Within r2SCAN+rVV10, La4GaSeS2 (space group No. 10) is found to have an interband imaginary permittivity ε″ at 0.5 eV of 28, an interband imaginary permittivity ε″ at 0.75 eV of 26, an interband imaginary permittivity ε″ at 1 eV of 22, an interband imaginary permittivity ε″ at 1.25 eV of 17, an interband imaginary permittivity ε″ at 1.5 eV of 12 and an interband imaginary permittivity ε″ at 2 eV of 5.9.
YSeF (space group No. 194) was studied in DFT (r2SCAN), where its number of electrons in occupied 4d states per Y atom equals 1.4, its DOS-weighted average of E − E_VBM over occupied Y 4d states equals -3.37 eV, its number of electrons in occupied 4p states per Se atom equals 4.8, its DOS-weighted average of E − E_VBM over occupied Se 4p states equals -1.79 eV, its number of electrons in occupied 2p states per F atom equals 5.6 and its DOS-weighted average of E − E_VBM over occupied F 2p states equals -5.02 eV.